Calculated properties

According to DFT-PBEsol, GaRu2P in #123 has a cell volume per atom of 12.7 A^3/atom. According to rSCAN, PbSiO4 in I-4 has a cell volume per atom of 17.8 A^3/atom.